Calculated properties

RbAu intermetallic (Pm3̄m), (110) surface, film thickness 8.9 Å
functional: DFT-PBE
calculated E_g: 0.94 eV